First-principles data

formula  symmetry  method  elongation of the equilibrium crystal shape  particle flatness (Wulff model)  Wulff area fraction of the main facet family [%]  weighted surface energy γ̄ (Wulff shape) [J m⁻²]  formation energy E_f of 5 nm NPs [eV/atom]  equilibrium morphology sphericity
YSi3  I4/mmm  r2SCAN  1.13  1  30  0.89  -0.197  0.94